{"compound": "FeSi2 (iron disilicide)", "system": "(110) slab, ca. 8 Å thick, outermost iron exchanged for cobalt", "method": "GAM", "calculated band gap [eV]": 0.00}
{"compound": "Hf2TaAu", "space_group": "P4/mmm", "system": "(110) surface, 4.7 Å film", "method": "DFT (PBEsol)", "calculated band gap [eV]": 0.00}
{"compound": "CrTiZrN3", "space_group": "I4mm", "system": "(110) surface, 4.3 Å film", "method": "HSE12", "calculated band gap [eV]": 0.00}
{"compound": "Cd2SnPbP3Sb", "space_group": "P1", "method": "r2SCAN50", "calculated band gap [eV]": 2.05}
{"compound": "GaInSe3", "space_group": "Cmc21", "system": "isolated sheet, number of layers: 2", "method": "HSEsol", "calculated band gap [eV]": 1.94}
{"compound": "(11-20)-oriented Al3GaAsSb3 surface", "space_group": "P3m1", "system": "6.4 Å thick", "method": "sX-LDA", "calculated band gap [eV]": 0.90}
{"compound": "CuPdTiHf", "space_group": "P4mm", "method": "hybrid DFT (HSE06)", "calculated band gap [eV]": 0.00}
{"compound": "WMg3O6", "space_group": "P21/c", "method": "DFT (PBEsol)", "calculated band gap [eV]": 3.21}
{"compound": "Au4Cu4Ru", "space_group": "I4/mmm", "method": "hybrid DFT (HSE06)", "calculated band gap [eV]": 0.00}
{"compound": "BiSrO3", "space_group": "C2/m", "method": "DFT (PBEsol)", "calculated band gap [eV]": 0.28}
{"compound": "Pd2Ca3", "space_group": "P4/mbm", "method": "DFT (r2SCAN)", "calculated band gap [eV]": 0.00}
{"compound": "(110)-oriented ordered Hf0.2Zr0.8C surface", "space_group": "I4/mmm", "system": "4.7 Å thick", "method": "HISS", "calculated band gap [eV]": 0.00}